DFT results

Ca1 Rh1 Si3 (I4mm) / BEEF-vdW / atomic volume: 17.4 Å3/atom
PtAl4Ga (P4/mmm) / mBEEF / atomic volume: 17.6 Å3/atom
Ca4 N1 P1 Te1 (Cmcm) / PET-OMAD-S (machine-learned potential) / ΔHf: -1.28 eV/atom
Ag1 Co3 Nb1 Ni1 (R3m), -0.75% isotropic strain within the (0001) plane / MS0 / net spin moment: 0.54 Bohr magnetons per atom